AlB2-type ZrB2 by HSE06 → ΔEf -1.1 eV/atom; vs experiment: formation enthalpy -73.8 kcal/mol (298 K)
PtSeS in P3m1 by HSE06+D3(BJ) → calculated energy gap 0.5 eV
Zr4SnGe in Imma by rSCAN → average DOS within approximately ±0.4 eV of the Fermi level 0.738 states/eV per atom
Zn2GeSiP4 in I-42m by optB88-vdW (remark: doubtful: it includes the strain energy of another functional's geometry) → ΔEf -0.2 eV/atom
Li2Ga in Cmcm, +1% uniaxial strain along [010] by r²SCAN → average DOS within approximately ±0.2 eV of the Fermi level 0.216 states/eV per atom, energy relative to the unstrained structure 0.293 meV atom⁻¹, stress along the uniaxial loading direction (positive for tension) 0.498 GPa
In4AlPAs4 in R3m, -3% uniaxial strain along [11-20], other dimensions held by PBEsol → minimum optical phonon frequency ω_min at the Γ point (imaginary modes negative) 31.42 1/cm
BeZn3S4 in P-43m by PBEsol → ΔEf -0.9 eV/atom
KScS2 in R-3m by HSE06 → calculated energy gap 2.8 eV